First-principles data

NiAl2Cl8 [C2/c] / r²SCAN+U+rVV10 / rms displacement along one axis at 298 K (Ni) 0.139 Å / rms displacement along one axis at 298 K (Al) 0.142 Å / rms displacement along one axis at 298 K (Cl) 0.160 Å
1T''-NbTe2 / r²SCAN+rVV10 / rms displacement along one axis at 298 K (Nb) 0.093 Å / rms displacement along one axis at 298 K (Te) 0.093 Å